DFT results

According to DFT (PBE), monoclinic AlNbO4 in C2/m ((001) in-plane biaxial strain of -3%) (remark: without LO-TO splitting) has a top optical phonon of 915 cm-1.